| crystal | symmetry | system | theory | Ce–neighbour distance averaged over the 12 closest atoms [Å] |
|---|---|---|---|---|
| LaCeAu2Sb2Bi2 | Pmm2 | (1+1) SL | GGA-PBEsol | 3.282 |